Calculated properties

We ran RPBE on P diffusion along the coincidence interface of Ru(0001) with Ti-terminated TiN(111) (matched at 16:13 surface cells, rotated by 13.9°, TiN strained by 0.3% and 0.3%) (remark: the same calculation in r2SCAN missed its lab check; an idealized interface) and found that its ΔE for moving the solute from its most stable bulk Ru site to the segregation site (negative = downhill) is -1.30 eV. We ran RPBE on Mg grain-boundary diffusion in the (10-11)[1-210] symmetric tilt GB of HCP Ru (remark: the same calculation in r2SCAN missed its lab check) and found that its ΔE for moving the solute from its most stable bulk Ru site to the segregation site (negative = downhill) is -0.30 eV.